DFT results

Calculations on Pm-3m SrZrO3(110) on Pbam Pb3O4(100) with r²SCAN+rVV10 with HSE06 band edges yield a valence band step from Pb3O4 to SrZrO3 of -1.19 eV and a conduction band step from Pb3O4 to SrZrO3 of 1.92 eV.

Calculations on a L21 Co2FeAl(110) contact to α-SrTa2O6(100) with r²SCAN+rVV10 with HSE06 band edges (remark: this method failed a lab check: a barrier's change between two metals on one substrate) yield an Ec − EF at the interface of 0.24 eV and an EF − Ev at the interface of 4.56 eV.